First-principles data

* double perovskite Ba2ScNbO6, pressure: 8 GPa: r²SCAN (remark: without LO-TO splitting) highest phonon wavenumber at q = 0 (without LO–TO splitting) 846 cm-1
* NiAs-type IrSn, pressure: 3 GPa: r²SCAN (remark: without LO-TO splitting) highest phonon wavenumber at q = 0 (without LO–TO splitting) 179 cm-1
* RbCaH2F in P4/mmm, no. 123, uniaxial [100] strain of +1.6%: N12 (remark: without LO-TO splitting) highest phonon wavenumber at q = 0 (without LO–TO splitting) 1104 cm-1
* In3Ga2P3As2 in R3m, no. 160: PBEsol (remark: without LO-TO splitting) highest phonon wavenumber at q = 0 (without LO–TO splitting) 354 cm-1